Simulation summary

HfPtSi (F-43m, no. 216) was studied in DFT (PBE), where its minimum optical phonon frequency ω_min at the Γ point (imaginary modes negative) equals 177.7 cm^-1. Within DFT (r2SCAN), In2GaAlAs4 (P-4m2, no. 115) is found to have a minimum optical phonon frequency ω_min at the Γ point (imaginary modes negative) of 53.77 cm^-1. Au2GaAlO4 (P-3m1) was studied in SevenNet-l3i5 (machine-learned potential), where its minimum optical phonon frequency ω_min at the Γ point (imaginary modes negative) equals 53.61 cm^-1. Within SevenNet-0 (machine-learned potential), Sb2Si2O7 (Fd-3m) is found to have a minimum optical phonon frequency ω_min at the Γ point (imaginary modes negative) of -257.9 cm^-1. Na3ClI2 (P-3m1, no. 164) was studied in SevenNet-0 (machine-learned potential), where its minimum optical phonon frequency ω_min at the Γ point (imaginary modes negative) equals 39.65 cm^-1. InGa3O6 (R3, no. 146) was studied in PET-OMAD-S (machine-learned potential), where its minimum optical phonon frequency ω_min at the Γ point (imaginary modes negative) equals 137.2 cm^-1. Hg2SeTe (R3m, no. 160) was studied in DFT (r2SCAN), where its minimum optical phonon frequency ω_min at the Γ point (imaginary modes negative) equals 18.26 cm^-1. Within DFT (PBEsol), CdHgS2 (P3m1, no. 156) (under biaxial strain of -2.4% in the (10-10) plane) is found to have a minimum optical phonon frequency ω_min at the Γ point (imaginary modes negative) of 28.17 cm^-1. Within MACE-MPA-0 (machine-learned potential), Co2PtNiSi4 (Pm, no. 6) is found to have a minimum optical phonon frequency ω_min at the Γ point (imaginary modes negative) of 101.7 cm^-1. Within MACE-MPA-0 (machine-learned potential), Au2In2SnSb (Pmm2, no. 25) is found to have a minimum optical phonon frequency ω_min at the Γ point (imaginary modes negative) of 17.74 cm^-1. alpha-SnO (under biaxial strain of -0.8% in the (100) plane) was studied in PBE+D3(BJ), where its minimum optical phonon frequency ω_min at the Γ point (imaginary modes negative) equals 111.2 cm^-1. When unstrained LiCl (Fm-3m) is measured, the refractive index is 1.662 (at 589 nm, 298 K). When unstrained LiCl (phase not stated) is measured, the electronic permittivity is 2.78 (4 K). LiCl (P63mc, no. 186) (+4.5% [0001]/[11-20] shear strain) was studied in PBE+D3, where its minimum optical phonon frequency ω_min at the Γ point (imaginary modes negative) equals 72.81 cm^-1, its mean electronic dielectric constant ε∞ equals 2.500 and its orientationally averaged refractive index in the long-wavelength limit equals 1.581. Within SevenNet-l3i5 (machine-learned potential), Sc3TiO6 (P-62m, no. 189) is found to have a minimum optical phonon frequency ω_min at the Γ point (imaginary modes negative) of 150.8 cm^-1. Within DFT (PBEsol), TlNaI2 (P4/mmm) is found to have a minimum optical phonon frequency ω_min at the Γ point (imaginary modes negative) of 22.99 cm^-1. Within DFT (PBE), CuPt-ordered Ga2AsSb is found to have a minimum optical phonon frequency ω_min at the Γ point (imaginary modes negative) of 49.72 cm^-1. Within MACE-MPA-0 (machine-learned potential), Ta2Nb5C7 (C2/m, no. 12) is found to have a minimum optical phonon frequency ω_min at the Γ point (imaginary modes negative) of 94.56 cm^-1. Within PET-MAD-S 1.6+D3(BJ) (machine-learned potential), Ga4TeSe3 (P3m1) (-3% biaxial strain in the (0001) plane, other dimensions held) is found to have a minimum optical phonon frequency ω_min at the Γ point (imaginary modes negative) of 20.37 cm^-1. Within DFT (PBEsol), MoP (P-6m2) is found to have a minimum optical phonon frequency ω_min at the Γ point (imaginary modes negative) of 409.9 cm^-1. Cu2InGaO4 (P-3m1) (+2.4% biaxial strain in the (10-10) plane) was studied in DFT (PBE), where its minimum optical phonon frequency ω_min at the Γ point (imaginary modes negative) equals 48.82 cm^-1. δ-WC was studied in DFT (r2SCAN), where its minimum optical phonon frequency ω_min at the Γ point (imaginary modes negative) equals 566.5 cm^-1. Within DFT (PBEsol), hcp Sc (P63/mmc, no. 194) (under biaxial strain of +2.25% in the (10-10) plane) is found to have a minimum optical phonon frequency ω_min at the Γ point (imaginary modes negative) of 128.5 cm^-1. Ag2LiScCl6 (Fm-3m) was studied in PET-OMat-S (machine-learned potential), where its minimum optical phonon frequency ω_min at the Γ point (imaginary modes negative) equals -116.2 cm^-1. Within SevenNet-0+D3(BJ) (machine-learned potential), Be2ZnCd3O6 (P1, no. 1) is found to have a minimum optical phonon frequency ω_min at the Γ point (imaginary modes negative) of 59.92 cm^-1. Within DFT (PBEsol), hexagonal InGaO3 is found to have a minimum optical phonon frequency ω_min at the Γ point (imaginary modes negative) of 82.21 cm^-1.